Computed values

Within r2SCAN, Mg2SnSiAs4 in I-4, no. 82 (remark: doubtful) is found to have a lattice thermal conductivity along the c axis at 300 K of 13.99 W/(m K). Within r²SCAN+D3(BJ), In2IClBr4 in P1, no. 1 is found to have a lowest optical phonon at the zone centre (negative if imaginary) of 48.21 cm⁻¹.